Calculated properties

At the optB88-vdW//rev-vdW-DF2 level, HBr adsorbed on Al/Sc-terminated Al3Sc(111) precovered with 8.6 Br per nm² (1.16 nm² cell) (remark: the same calculation in rev-vdW-DF2 missed its lab check on clean surfaces) shows a surface binding energy of the adsorbate, Eb (negative if bound) of -0.26 eV. According to RPBE-D3//r2SCAN+rVV10, ClF₃ adsorbate on a bare hexagonal La₂O₃(0001) slab (intact molecule, surface coverage 0.83 nm^-2) (remark: not checked against measurements; at best metastable, as a reacted form is lower in r2SCAN+rVV10) has an adsorption energy, negative when adsorption is favourable of -1.56 eV. At the rev-vdW-DF2 level, Al(CH₂CHCH₂)(CH₃)₂(ads) on Ni₂Al₃(10-11) with Al termination (remark: this method missed its lab check) shows a surface binding energy of the adsorbate, Eb (negative if bound) of -2.23 eV and a formation energy relative to Al(s), CH₄(g) and H₂(g) of 2.37 eV. At the rev-vdW-DF2 level, CoH(PF₃)₄(ads) on CoSi₂(111) (Si-term., 2.7 N(CH₃)₂/nm² preadsorbed) (1.49 nm² surface supercell) (remark: this method missed its lab check on clean surfaces) shows a surface binding energy of the adsorbate, Eb (negative if bound) of -0.81 eV and a coverage-induced change in adsorption energy from the clean surface (positive if weaker) of -0.26 eV. At the HSE06-D3//r2SCAN+rVV10 level, MeOH adsorbed on α-cristobalite SiO2(101) with 4.9 NH2 per nm² (intact molecule, surface coverage 0.61 nm^-2) (remark: not checked against measurements; the surface is metastable, as it has a lower form) shows an adsorption energy, negative when adsorption is favourable of -0.59 eV. According to rev-vdW-DF2, Rh(acac)(CO)2 adsorbed on Rh(111) precovered with 5.1 C2H5 per nm² (1.57 nm² cell, acac: acetylacetonate) (remark: this method missed its lab check on clean surfaces) has a surface binding energy of the adsorbate, Eb (negative if bound) of -1.65 eV and a coverage-induced change in adsorption energy from the clean surface (positive if weaker) of 1.62 eV. According to rev-vdW-DF2, CuCl adsorbed on Al-terminated θ-CuAl2(001) precovered with 5.5 Cu per nm² (1.46 nm² cell) (remark: this method missed its lab check on clean surfaces; an adsorbed state may be short-lived; the layer has a lower arrangement that the search missed) has a surface binding energy of the adsorbate, Eb (negative if bound) of -3.65 eV. According to optB88-vdW//rev-vdW-DF2, Zn(C₂H₅)₂* on Mo(110) with C5H5 preadsorbed at 2.3 nm⁻² (1.75 nm² surface supercell) (remark: the same calculation in rev-vdW-DF2 missed its lab check on clean surfaces) has a surface binding energy of the adsorbate, Eb (negative if bound) of -1.60 eV.